First-principles data

Within PET-OMat-S (machine-learned potential), Pd8CuGe2 (space group Immm) is found to have an average volume per atom of 15.2 Å3/atom.